First-principles data

- Nb9Ta (110) [#123], film thickness 9.2 Å: HSE vacuum work function 4.8 eV
- ZnSnF6 [R-3]: HSEsol calculated largest gap near EF 6.340 eV, calculated energy of the lowest unoccupied state relative to the highest occupied state 6.340 eV